Calculated properties

1. zinc-blende InP (space group F-43m), C on P's site next to O on P's site, charge 0, Cs symmetry, local vibrational mode: the 5th highest of 6: r2SCAN (remark: the structure may be metastable in r2SCAN) fractional contribution of the defect's oxygen atom to the kinetic energy of the mode 0.90, angle between ⟨110⟩ and the displacement of the defect O atom 4 degrees
2. α-cristobalite SiO2(101) with 4.9 single silanols per nm², surface O atom (bonded to Si, and to Al of the adsorbate; 0.3 Å below the adsorbate-free surface's top heavy atom) beside the adsorbed product of the step O-AlMe2* + N2H4 → O-AlMe(NHNH2)* + CH4 (earlier: AlMe3 monomer binds at O-H and loses Me as CH4), coverage 0.61 per nm²: r2SCAN+rVV10 (remark: the product may have lower forms) d_O-Si 1.59 Å, oxygen–aluminum bond distance to the adsorbate 1.73 Å
3. gaseous SnMe3, name: trimethyltin: G0W0@ωB97X-D3(BJ)//ωB97X-D3(BJ) (remark: not checked against measurements) E_B of occupied level 7 (numbered from the HOMO, degenerate levels grouped) 14.9 eV, E_B of occupied level 8 (numbered from the HOMO, degenerate levels grouped) 21.8 eV, E_B of occupied level 9 (numbered from the HOMO, degenerate levels grouped) 22.3 eV
4. threefold-coordinated Si atom with one dangling bond and three N neighbours, near the interface between Si3N4 and the polar faces of Al0.25Ga0.75N, 1.0 Å into the amorphous Si3N4 from interface 2, the N face, (000-1), of Al0.25Ga0.75N against Si3N4, total charge 0, reaction: Si-H + H2O → Si-OH + H2: r2SCAN + harmonic transition-state theory (remark: one path at one site in one model; only H's modes are counted; no tunnelling; not checked against measurements) forward kinetic isotope effect, k_H/k_D, at 125 °C 4.5, forward kinetic isotope effect, k_H/k_D, at 400 °C 2.6, reverse-rate isotope ratio, H over D, at T = 125 °C 2.3, reverse-rate isotope ratio, H over D, at T = 400 °C 2.1
5. monoclinic HfO2 (space group P21/c), C on O's site next to Sc on Hf's site, charge +2, spin 1/2, on the O site with 3 Hf at a mean 2.08 Å, about C1 symmetry, nucleus: Sc with 6 O at 2.04 to 2.24 Å and 1 C at 2.65 Å, part of the defect, 2.65 Å from the atom with the most spin: PBEsol on HSE06 geometries net unpaired spin inside the atomic Voronoi polyhedron 0.006 electrons
6. TiO2 (space group P42/mnm), cleavage on the (101) plane, rutile-type structure, cut between atomic planes 0.97 Å apart, with O outermost on both sides, reconstructed in a cell of 5.46 × 9.19 Å: PBEsol on rescaled r2SCAN geometries (remark: not checked against measurements; may depend on the slab's thickness) work of cleavage into two relaxed surfaces with the energetically most favourable structure found at the r2SCAN level 1.319 J/m²
7. amorphous mixed oxide of indium, gallium and zinc in the atomic proportions 1:2:1, O atom (bonded to 2 In and 1 Ga; 2.56 Å from the defect) at an O vacancy holding one H (charge -1; as H on metal; the missing O was bonded to 2 In and 1 Ga; nearest metals Zn at 1.6 Å, Ga at 1.7 Å, In at 2.3 Å, In at 2.5 Å and In at 3.7 Å): HSE06 on r2SCAN geometries (remark: such values missed their lab check; a learned potential made the glass; metals trap two of the electrons, and in HSE06 such forms are almost never as stable as charge +1) electric quadrupole coupling constant C_Q of the O-17 nucleus 6.68 MHz
8. CuAu-I ordered InGaAs2 (space group P-4m2), substitutional Be on the Ga site adjacent to a vacant As site, (001) layers occupied alternately by In and Ga (in practice a mostly random solid solution), charge q = +2: r2SCAN (remark: such values missed their lab check; one k-point can split like atoms by about 0.3 eV) average change in arsenic 3d binding energy from its perfect-crystal value for 2 atoms 2.8 Å from the defect center (initial-state approximation) 0.18 eV, initial-state shift in As 3d core-electron binding energy (ΔCEBE) from its perfect-crystal value, for a single atom 2.9 Å from the defect center 0.11 eV, As 3d BE(defective) − BE(pristine), initial state only, 2-atom mean for the lower-valued of 2 kinds of site at 4.4 Å from the defect centre 0.55 eV, initial-state ΔE_B(As 3d) w.r.t. perfect crystal (avg. of 2 atoms at r = 4.4 Å from defect center, higher-valued of 2 site types at this r) 0.60 eV, average change in arsenic 3d binding energy from its perfect-crystal value for 2 atoms 5.7 Å from the defect center (initial-state approximation) 0.55 eV
9. amorphous mixed oxide of indium, gallium and zinc in the atomic proportions 2:1:1, In atom (bonded to 5 O at 2.12 to 2.20 Å), no defects, quench #8: LAK on r2SCAN geometries (remark: such values missed their lab check, which had only other elements; a learned potential made the glass) C_Q (e²qQ/h) of ¹¹⁵In -81 MHz
10. pristine (100) facet of TiN, one impact of a neutral 5 eV H atom, normal incidence, impact line 1.08 Å from a top N atom and 1.12 Å from a Ti atom 0.2 Å below the top, slab at 0 K: r2SCAN molecular dynamics (remark: the total energy wasn't well conserved; the error in the total energy is over a tenth of the energy lost; one trajectory, not a mean; leaves out the loss to the electrons, which may be larger) total kinetic energy of the atoms remaining at the end of the 91 fs trajectory 0.72 eV, rise in the system's potential energy when the run ends at 91 fs 0.58 eV, time-integrated power lost through damping to the surrounding solid at the end of the 91 fs trajectory 0.04 eV
11. CH3CH2O adsorbed at Ru(0001) with 1.9 nm⁻² of pre-adsorbed chd, 1.59 nm² cell, chd: 1,3-cyclohexadiene: optB88-vdW//rev-vdW-DF2 (remark: the same calculation in rev-vdW-DF2 missed its lab check on clean surfaces; the clean surface's cell may differ in width) ΔE_ads relative to the clean surface (positive = weaker adsorption) 0.13 eV
12. Ti2AlN (space group P63/mmc), substitutional Sb on the Al site: r2SCAN (remark: not checked against measurements) heat of solution of antimony (references: bulk Sb and bulk Al) 0.08 eV
13. N diffusion toward the bulk at the Mo(111) surface, initial state: most stable subsurface site down to 2.15 Å, final state: most stable site 2.15–4.3 Å deep, moving atom: the most weakly adsorbed of 5 N per cell (9.7 nm⁻²), others remain adsorbed: rev-vdW-DF2 (remark: not checked against measurements; the layer reconstructs the surface, and other reconstructions may be lower; metastable, as a structure with one of the layer's atoms under the surface lies lower; a whole plane shifted sideways, so it may depend on the slab's size; a lower minimum on the outer side makes the barrier from there higher; the saddle leads to a state with another adatom moved) zero-point-exclusive overall barrier height 1.25 eV, shift in activation energy due to zero-point vibrations -0.02 eV, pre-exp. factor (300 °C) 7.3e+12 s⁻¹
14. Zn2SnO4 (P4122) with 25% of the Sn sites occupied by Ta (3.1×10²¹ cm⁻³), periodic charge-neutral doping, pristine r2SCAN lattice constants, SOC not included: HSE06 on r2SCAN geometries (remark: this method missed its lab check) electron optical mass parallel to c for the rigid-band host at equal carrier concentration 0.556 m_0, m*_opt ⊥ c (undoped host, rigid bands, same n) 0.573 m_0
15. α-Al2O3 (space group R-3c), Mo on Al's site, charge +2, spin 1/2, about C1 symmetry, nucleus: Mo with 6 O at 1.81 to 2.02 Å, part of the defect and with the most spin: PBEsol on HSE06 geometries (remark: transition-metal guests' couplings missed their lab check; the orbital term is left out, and may be large) ⁹⁵Mo Fermi-contact hyperfine constant 63.8 MHz, molybdenum-95 axial hyperfine coupling b (A∥ = a + 2b) 34.5 MHz
16. a single C adatom on monolayer MoTe2: r2SCAN+rVV10 nearest-neighbor Te distance at the saddle point of the minimum-barrier hop 2.18 Å, perpendicular height at the transition state for the most favourable hop, referenced to the clean surface's highest atom 1.56 Å, Bader partial charge at the lowest-barrier hop's transition state -0.49 e, abs(m_s) of the adatom from Hirshfeld partitioning, saddle point of the lowest-barrier hop 1.22 Bohr magnetons